First-principles data

Within DFT (PBE), a v_Te⁰ center in ordered InTe0.5Se0.5 (space group No. 123) (32-atom host supercell) is found to have a density of states within about 0.4 eV of the Fermi energy of 0.362 states/eV per atom.
Within r2SCAN meta-GGA, a B_C center in Mn3AlC (space group No. 221) (B doping level: 25%) is found to have a density of states within about 0.4 eV of the Fermi energy of 0.679 states/eV per atom, a spin polarization near the Fermi level of -33.06 %, a cell spin magnetic moment of 26.77 μ_B and a largest single-site spin moment (m_max) of 2.420 μ_B.
Within DFT (PBEsol), TcNi (space group No. 123) is found to have a density of states within about 0.4 eV of the Fermi energy of 1.170 states/eV per atom, a polarization-averaged intraband plasma energy of 7.360 eV, an ab-plane unscreened plasma frequency of 7.705 eV, a bare c-axis plasma frequency ωp,c of 6.616 eV, a ρ0λ averaged over transport directions of 4.535 10⁻¹⁶ Ω m² and a ρλ figure of merit for basal-plane transport of 4.382 10⁻¹⁶ Ω m².
A N_O center (site 6 of 8) in W2TiMoO8 (space group No. 8) (N doping level: 6.25%) was studied in rev-vdW-DF2, where its density of states within about 0.4 eV of the Fermi energy equals 0.224 states/eV per atom.
Within PBE+D3(BJ), a S_Mo⁰ center in ZrMoS4 (space group No. 187) (24-atom host supercell) (remark: doubtful: the average over energy may be far from the value at the Fermi level itself, and can even change the other way) is found to have a density of states within about 0.4 eV of the Fermi energy of 0.354 states/eV per atom.
Within AM05, a neutral Si-on-V antisite in A15 V3Si (space group Pm-3n) (32-atom cell) is found to have a density of states within about 0.4 eV of the Fermi energy of 0.997 states/eV per atom.
Within DFT (PBEsol), a W_Hf center (next to 6 Hf, 2 Y and 4 Zr) in YHf2Zr (space group No. 25) (W doping level: 6.25%) is found to have a density of states within about 0.4 eV of the Fermi energy of 0.991 states/eV per atom.
Within DFT (PBEsol), HfTi2TaSi8 (space group No. 6) is found to have a density of states within about 0.4 eV of the Fermi energy of 0.360 states/eV per atom.
Within DFT (PBE), a Pb_Ti center in TiTaO4 (space group No. 109) (1-in-6 replacement) is found to have a density of states within about 0.4 eV of the Fermi energy of 0.314 states/eV per atom, a spin polarization near the Fermi level of 62.09 %, a cell spin magnetic moment of 3.978 μ_B and a largest single-site spin moment (m_max) of 0.557 μ_B.
A F_C center (next to 3 Mo and 3 Ti) in TiMo3CN3 (space group No. 156) (F doping level: 16.7%) was studied in DFT (PBE), where its density of states within about 0.4 eV of the Fermi energy equals 0.454 states/eV per atom.
A Se_P center in WC-type MoP (-0.8% equibiaxial strain parallel to (0001), Se doping level 25%) was studied in rSCAN (remark: doubtful: the average over energy may be far from the value at the Fermi level itself, and can even change the other way), where its density of states within about 0.4 eV of the Fermi energy equals 0.363 states/eV per atom.
ordered KIn0.5Al0.5 (space group No. 119) was studied in r²SCAN+rVV10, where its density of states within about 0.4 eV of the Fermi energy equals 0.093 states/eV per atom.
Within r2SCAN meta-GGA, Co3Ni2Si10 (space group No. 12) is found to have a density of states within about 0.4 eV of the Fermi energy of 0.197 states/eV per atom.
A v_N⁰ center (next to 3 Ti and 3 Zr) in ZrTi2N3 (space group No. 164) (24-atom host supercell) was studied in DFT (PBEsol), where its density of states within about 0.4 eV of the Fermi energy equals 0.407 states/eV per atom.
A Ge_Si center (next to 3 Hf, 2 Si and 4 Ti) in ordered Hf0.5Ti0.5Si (space group No. 31) (1-in-16 replacement) was studied in r²SCAN+SOC, where its density of states within about 0.4 eV of the Fermi energy equals 0.316 states/eV per atom.
Within DFT (PBEsol), fcc Pt is found to have a density of states within about 0.4 eV of the Fermi energy of 1.494 states/eV per atom, a polarization-averaged intraband plasma energy of 8.875 eV and a ρ0λ averaged over transport directions of 3.455 10⁻¹⁶ Ω m². In the lab, it shows a plasma energy of 6.6 eV (300 K, infrared Drude fit).
hexagonal PtSn was studied in DFT (PBEsol), where its density of states within about 0.4 eV of the Fermi energy equals 0.347 states/eV per atom.
Within r2SCAN meta-GGA, hexagonal Ta5Si3 is found to have a density of states within about 0.4 eV of the Fermi energy of 0.575 states/eV per atom.
Y3ThP8 (space group Pm) was studied in DFT (PBEsol), where its density of states within about 0.4 eV of the Fermi energy equals 0.469 states/eV per atom.
Within LAK, FeSe (space group No. 129) (remark: doubtful) is found to have a density of states within about 0.4 eV of the Fermi energy of 0.728 states/eV per atom.
Within r2SCAN meta-GGA, an O_C center (next to 6 Mo) in ordered W0.25Mo0.75C (space group No. 194) (1-in-16 replacement) is found to have a density of states within about 0.4 eV of the Fermi energy of 0.289 states/eV per atom.
Within DFT (PBE), Sb substituting for Pb in PbCdTe2 (space group R-3m) (1 in 7) is found to have a density of states within about 0.4 eV of the Fermi energy of 0.163 states/eV per atom.
Within DFT (PBE), a Mo_Fe center in BaFeCoAs2 (space group No. 119) (1-in-5 replacement) (remark: doubtful: the average over energy may be far from the value at the Fermi level itself, and can even change the other way) is found to have a density of states within about 0.4 eV of the Fermi energy of 0.690 states/eV per atom.
TiIr2NbO8 (space group No. 65) was studied in r2SCAN meta-GGA, where its density of states within about 0.4 eV of the Fermi energy equals 0.276 states/eV per atom.
antiperovskite Sc3InN (space group Pm-3m) was studied in DFT-LDA, where its density of states within about 0.4 eV of the Fermi energy equals 0.425 states/eV per atom.
Within r2SCAN meta-GGA, Hf2GeSiTe2 (space group P-4m2) is found to have a density of states within about 0.4 eV of the Fermi energy of 0.133 states/eV per atom.
PtCuAl4 (space group I422) was studied in BLYP, where its density of states within about 0.4 eV of the Fermi energy equals 0.371 states/eV per atom.
Within DFT (PBE), Zr4CN3 (space group Pmmm) is found to have a density of states within about 0.4 eV of the Fermi energy of 0.318 states/eV per atom.
A Bi_Ge center (site 2 of 2) in CaMgGe2Si2 (space group No. 160) (1-in-8 replacement) was studied in DFT (PBEsol), where its density of states within about 0.4 eV of the Fermi energy equals 0.304 states/eV per atom.
Within TPSS, a C_N center in ordered Hf0.5Zr0.5N (space group No. 187) (C doping level: 25%) is found to have a density of states within about 0.4 eV of the Fermi energy of 0.260 states/eV per atom.
A v_Pt⁰ center (site 2 of 3) in PdPtGe (space group No. 1) (27-atom host supercell) was studied in DFT (PBEsol), where its density of states within about 0.4 eV of the Fermi energy equals 0.251 states/eV per atom.
Ge4Si3C (space group Pm) was studied in GFN1-xTB (tight binding) (remark: doubtful: it relaxed to a cell whose proportions differ from the given one's by over 8%), where its density of states within about 0.4 eV of the Fermi energy equals 0.480 states/eV per atom.